Simulation summary

r2SCAN meta-GGA predicts that Sr4AlSn3 (space group Pmm2) has a states at the Fermi level of 0.27 per eV per atom.
r2SCAN meta-GGA gives the La-Cu-Ga compound La12Cu5Ga (space group #71) a states at the Fermi level of 1.29 per eV per atom.